Calculated properties

When layered LiMoO2 [R-3m] is calculated with r²SCANh, the mass density is 6.37 g/cm^3 and the decomposition energy (negative if stable) is 129 meV per atom.
When CrTb3Nd3SbTe [P-6, hexagonal] is calculated with GGA-PBEsol, the mass density is 8.06 g/cm^3, the decomposition energy (negative if stable) is 118 meV per atom and the density of states at the Fermi energy is 0.99 per eV per atom.